Calculated properties

ruthenium oxide (RuO2) (space group P4_2/mnm), rutile-type structure, uniaxial tension along [001], other stresses relaxed; DFT-r2SCAN (remark: past the first instability in r2SCAN); interatomic distance of the most elongated Ru-O neighbor pair at 15% strain in tension: 2.133 Å; interatomic distance of the most elongated Ru-O neighbor pair at 17.5% strain in tension: 2.168 Å; interatomic distance of the most elongated Ru-O neighbor pair at 20% strain in tension: 2.202 Å; interatomic distance of the most elongated Ru-O neighbor pair at 21.2% strain in tension: 2.219 Å; interatomic distance of the most elongated Ru-O neighbor pair at 22.5% strain in tension: 2.237 Å; interatomic distance of the most elongated Ru-O neighbor pair at 23.8% strain in tension: 2.255 Å